Calculated properties

r²SCAN+rVV10 gives a surface Al atom (bonded to 9 Al, and to Si of the adsorbate; 0.1 Å above the adsorbate-free surface's top heavy atom) beside the adsorbed product of the step SiCl4 → SiCl3* + Cl* on clean Al(111) (at a coverage of 0.91/nm²) (remark: the product may have lower forms) a shortest bond length Al-Al of 2.82 Å, a longest bond length Al-Al of 2.90 Å and a bond length Al-Si (to the adsorbate) of 2.47 Å.